crystal, symmetry, case, theory, E_f [eV/atom]
Sr₂Mo₃O₈, "R3m, rhombohedral", -, DFT-HSE06, -2.29
La₄O₄(O₂)₃, "C2/m, monoclinic", -, DFT-r2SCAN, -2.61
Mo₉Tc₁₁Zn₃Si₃₇, "P4mm, tetragonal", without spin polarization, DFT-r2SCAN, -0.46
Ti₃O₃N₂, "Cmcm, orthorhombic", -, DFT-HSE06, -2.50
SrLa15Ni8O32, Cm, -, r²SCAN+U, -3.00
YNiSb₂, "P4/nmm, tetragonal", -, DFT-r2SCAN, -0.75
Cu₁₆Zn₈ThGe₇S₃₂, "Cm, monoclinic", -, B3LYP, -0.65
Sr₁₅SnW₈O₄₀, "P1, triclinic", -, r²SCANh, -2.87